{"compound": "La2PtAu", "space_group": "Amm2, orthorhombic", "method": "optB88-vdW", "average DOS within approximately ±0.2 eV of the Fermi level [states/eV per atom]": 0.825, "mean magnitude of the group velocity on the Fermi surface [10⁵ m/s]": 4.671}
{"compound": "MoReS4", "space_group": "Pm", "system": "sheet, 1 layer", "method": "r²SCAN+D3(BJ)", "average DOS within approximately ±0.2 eV of the Fermi level [states/eV per atom]": 0.536}
{"compound": "PtAl4", "space_group": "I4/m", "method": "DFT-PBE", "average DOS within approximately ±0.2 eV of the Fermi level [states/eV per atom]": 0.378}
{"compound": "In3Sn", "space_group": "Cm, monoclinic", "system": "(010) slab, 11.0 Å slab", "method": "DFT-PBE", "remark": "doubtful", "average DOS within approximately ±0.2 eV of the Fermi level [states/eV per atom]": 0.246}
{"compound": "AuZnGa", "system": "(10-10)-oriented film, with a thickness of about 12 Å, orientation given in the ordered crystal's own axes", "method": "WC", "average DOS within approximately ±0.2 eV of the Fermi level [states/eV per atom]": 0.365}
{"compound": "beta-ZrSi", "space_group": "Cmcm", "system": "(110) surface, 14.0 Å film", "method": "WC", "average DOS within approximately ±0.2 eV of the Fermi level [states/eV per atom]": 0.625}
{"compound": "hcp aluminum", "space_group": "P63/mmc, hexagonal", "system": "(11-20) slab, 8.5 Å slab", "method": "DFT-PBE", "remark": "doubtful", "average DOS within approximately ±0.2 eV of the Fermi level [states/eV per atom]": 0.415}
{"compound": "MnFeNi2", "space_group": "P4/mmm, tetragonal", "system": "(110) slab, 3.7 Å slab", "method": "DFT-PBE", "average DOS within approximately ±0.2 eV of the Fermi level [states/eV per atom]": 0.978, "near-EF spin polarization [%]": -53.87, "largest atomic spin magnetic moment [μ_B]": 3.820}
{"compound": "Zr3Ga2", "space_group": "P4/mbm, tetragonal", "system": "(100) slab, 10.9 Å slab", "method": "DFT-r2SCAN", "average DOS within approximately ±0.2 eV of the Fermi level [states/eV per atom]": 1.176}
{"compound": "Fe3Co2", "space_group": "R-3m", "method": "BLYP", "average DOS within approximately ±0.2 eV of the Fermi level [states/eV per atom]": 0.767, "near-EF spin polarization [%]": -60.12, "largest atomic spin magnetic moment [μ_B]": 2.630}
{"compound": "indium", "space_group": "Im-3m, cubic", "system": "(111) slab, 4.3 Å slab", "method": "DFT-PBEsol", "remark": "doubtful", "average DOS within approximately ±0.2 eV of the Fermi level [states/eV per atom]": 0.294}
{"compound": "MoNi", "space_group": "P4/nmm, tetragonal", "system": "(001) slab, 10.9 Å slab", "method": "DFT-PBE", "average DOS within approximately ±0.2 eV of the Fermi level [states/eV per atom]": 1.580}